First-principles data

We ran DD-PBE0 on HSE06 geometries on the N_{O}-Sc_{Hf} associate in monoclinic HfO₂ (P2₁/c, no. 14) (charge -1, spin 1/2, on the O site with 4 Hf at a mean 2.20 Å, about C1 symmetry, nucleus: O with 3 Hf at 2.11 to 2.23 Å and 1 Sc at 2.22 Å, 2.75 Å from the atom with the most spin) (remark: this charge is never the stable one) and found that its a_iso(¹⁷O) is -9.03 MHz, its axial component of the ¹⁷O hyperfine tensor, (A∥ − A_iso)/2 is -4.78 MHz, its ¹⁷O CQ is -0.77 MHz and its Voronoi spin population of the atom is 0.026 electrons.
When P_Si at the N_2O≡Si• dangling-bond site near the Si₂N₂O/Si(001) interface (distance from interface 1 into the amorphous Si₂N₂O: 3.5 Å) is calculated with DFT-HSE06 (remark: one site in one model; not checked against measurements), the passivation reaction energy (negative if exothermic) exchanging atoms with black P and Si (Fermi level at mid-gap of Si) is 0.09 eV.
We ran DFT-r2SCAN on a Zn atom (bonded to 4 O; 3.46 Å from the defect) at an O vacancy holding one H (charge +1; as H on metal; the missing O was bonded to 1 In, 1 Ga and 2 Zn; nearest metals Ga at 1.8 Å, Zn at 2.2 Å, In at 2.5 Å, Zn at 2.9 Å and Ga at 3.2 Å) in amorphous 1:1:2 indium-gallium-zinc oxide (remark: such values missed their lab check; a learned potential made the glass; the sign means little, as η is near 1) and found that its C_Q (e²qQ/h) of ⁶⁷Zn is 17.3 MHz and its quadrupolar asymmetry parameter ηQ is 0.95.
When a Mn_{Ti} center in antiferrodistortive TiSrO₃ (spin magnetic moments of 4 and 5 μB in charge states -1 and -2, respectively) is calculated with DFT-r2SCAN (remark: one charge would lose its carrier to a band; depends on the cell's size; may include a distortion of the host itself; this method missed its lab check), the ε(-/2-) − Ev is 2.37 eV and the Ec − ε(-/2-) is -0.07 eV.
We ran r2SCAN on r2SCAN+rVV10 geometries on a C atom (bonded to H and 2 C; one of 3 alike) of intact adsorbed MgCp2 on Al₂O₃ (amorphous, 7.2 surface F per nm²) (coverage = 0.90/nm2) (remark: one small patch, and a learned potential made the glass; the surface is metastable, as it has a lower form; partly dissociated, with a bond stretched by over 18%; a bond of the surface opens) and found that its ground-state QTAIM charge of C is -0.07 e, its Bader atomic charge q(C) in the core-hole final state, hole charge counted is -1.23 e, its screening electrons gained by the adsorbate with the core hole (Bader count, which overstates charge transfer) is 0.10 and its range of initial-state C 1s core-level shifts among like atoms (max − min) is 0.38 eV.
When Tc on Ga's site in zinc-blende GaP (F-43m) (charge -1, spin 1/2, about C3v symmetry, nucleus: Ga with 4 P at 2.34 to 2.37 Å, 3.93 Å from the atom with the most spin, mean of 3 alike) is calculated with r2SCAN on HSE06 geometries (remark: the isotropic part lacks core polarization; in a test radical the isotropic part was over 25% off the all-electron value), the gallium-69 contact hyperfine constant is 258 MHz and the anisotropic part (A∥ − a_iso)/2 of the ⁶⁹Ga hyperfine interaction is 7.50 MHz.
We ran LAK on r2SCAN geometries on F-43m InSb containing 4.5×10²⁰ cm⁻³ of Si_Sb defects (3.12% of Sb sites) (neutral dopant repeated periodically, cell clamped at the dopant-free r2SCAN+rVV10 lattice, SO coupling ignored) (remark: not checked against measurements) and found that its Fermi level position below the valence band maximum of the undoped host at the same hole concentration with a jellium background is 0.198 eV.
We ran DFT-HSE06 on the Li_{Zn}-Li_{Zn} associate in ZnO (charge -1, spin 1/2, about C1 symmetry, nucleus: Zn with 4 O at 1.95 to 1.98 Å, 1.98 Å from the atom with the most spin) (remark: the isotropic part lacks core polarization) and found that its ⁶⁷Zn isotropic hyperfine interaction A_iso is -20.0 MHz and its ⁶⁷Zn anisotropic hyperfine constant b (A∥ = a + 2b) is -1.94 MHz.